Simulation summary

ordered GaTe0.25Se0.25S0.5, antimony at the selenium position in a sheet, 1/4 substitution | r2SCAN | a: 3.809 Å | length of lattice vector b: 6.552 Å | thickness between the outermost atoms: 5.100 Å | mean distance between the dopant and its 3 nearest neighbours: 2.596 Å | change in the in-plane area per atom: 2.049 %